Formula; Space group; System; Functional; Density of states within about 0.4 eV of the Fermi level [states/eV per atom]
Ag3Al5; P2/m; Ag_{Al}^× (next to 3 Ag and 9 Al), 32-atom cell; r2SCAN+SOC; 0.295
Y2NiGe3; P6/mmm; Pt substituting for Ni, 1 in 4; SCAN+rVV10; 0.348
Cr5MnSi2; P-4m2; -; optB86b-vdW; 0.783
Zr5Ge3; P63/mcm; -; rev-vdW-DF2; 0.543